According to HSE06 hybrid DFT, Cd6S3Se2Te in P-4m2 has a calculated smallest direct gap of 1.363 eV.